Q: What does r2SCAN+D3(BJ) give for Sb substituting for Se (site 4 of 5) in HfPt3Se5Te3 [P3m1] (1 in 15)?
A: The substitution energy E$_{sub}$ is 0.04 eV.

Task: estimate the DFT-PBEsol result for Cl$_{\mathrm{O}}$ (site 1 of 6) in triclinic CdHg$_2$SeO$_6$ [#2] (1/24 substitution).
Answer: total spin magnetic moment of the cell 1 Bohr magnetons and highest spin magnetic moment among all atomic sites 0.202 Bohr magnetons

Task: estimate the DFT-PBEsol result for neutral V$_{\mathrm{Si}}$ in trigonal SrAuSi [#156] (periodic cell with 54 atoms).
Answer: density of states within about 0.4 eV of the Fermi energy 0.537 states/eV per atom

Task: estimate the r2SCAN+D3(BJ) result for rhombohedral Te$_2$As$_2$Se [#166].
Answer: V/N 26.5 Å³/atom

Task: estimate the DFT-PBEsol result for the (001) face of triclinic CuZn$_2$P$_2$O$_8$ [#2] (6.1 Å slab).
Answer: ionization potential (IP) 7.25 eV

Q: What does DFT-r2SCAN give for I substituting for S (site 2 of 2) in Sc6Ge2PS3 [P-1] (1 in 9)?
A: The density of states within about 0.4 eV of the Fermi energy is 0.267 states/eV per atom.

Task: estimate the PBEsol+SOC result for the (10$\bar{1}$0) face of hexagonal Mg$_2$FeGa$_3$ [#194] (4.5 Å slab).
Answer: γ$_{surf}$ 0.94 J/m^2

Q: What does SG4 give for Zn2Sn2SiGeO10 [C2] (remark: doubtful)?
A: The hole effective mass (harmonic mean over directions) is 1.470 m_e.

Q: What does PET-OMAD-S (machine-learned potential) give for tetragonal Y$_3$AgZn$_2$ [#123] (remark: without LO-TO splitting)?
A: The top zone-centre optical mode is 147 cm-1.

Q: What does PBEsol+D3 give for the (100) face of orthorhombic Mg$_2$CdSe$_2$Te [#36] (19.6 Å slab)?
A: The CBM depth below vacuum is 3.60 eV.

Q: What does HISS+SOC give for a neutral La interstitial in La4Ge3 [I-43d] (28-atom cell) (remark: doubtful)?
A: The density of states within about 0.4 eV of the Fermi energy is 0.431 states/eV per atom.

Task: estimate the DFT-HSE06 result for the (100) face of tetragonal In$_2$GaAs$_2$Sb [#119] (4.3 Å slab) (remark: doubtful: it includes the strain energy of another functional's geometry).
Answer: γ$_{surf}$ 0.39 J/m^2

Q: What does DFT-PBEsol give for the (101) surface of La2Sb [P4/nmm] (4.1 Å film)?
A: The density of states within about 0.2 eV of the Fermi energy is 1.208 states/eV per atom.

Task: estimate the r2SCAN+rVV10 result for Zn$_{\mathrm{Pd}}$ (next to 2 Pd, 6 Ru and 4 Ta) in orthorhombic Ta$_2$Ru$_3$Pd$_3$ [#47] (1/12 substitution).
Answer: substitution energy E$_{sub}$ 0.11 eV

Q: What does DFT-r2SCAN give for monoclinic LuSc$_3$C$_3$ [#9]?
A: The isotropic aggregate V$_S$ is 3.220 km s⁻¹ and the Debye characteristic temperature from elastic data is 443.3 K.

Task: estimate the DFT-HSE06 result for the (100) face of monoclinic MnZrS$_3$ [#11] (13.9 Å slab).
Answer: highest spin magnetic moment among all atomic sites 4.466 Bohr magnetons